First-principles data

compound & system & functional & remark & isotropic C-13 hyperfine coupling of the atom with the most spin at charge state -1 [MHz] \\
\hline
Si vacancy close to the SiO$_2$/4H-SiC interface, SiO$_2$ covering both polar faces of the 4H-SiC & 3.2 Å into 4H-SiC from interface 1 (Si face, (0001), 4H-SiC/SiO$_2$), site bonded to 4 C & HSE06 & one site in one model; this method missed its lab check & 42.4 \\